Computed values

crystal	space group	theory	result
Cs1 Cu2 Te4 V1	Pma2	r²SCAN	modulus of rigidity (G) 10 GPa; elastic modulus (E) 25 GPa
Al1 Ga1 Sb2	R3m	HSE06+D3	formation energy -0.18 eV per atom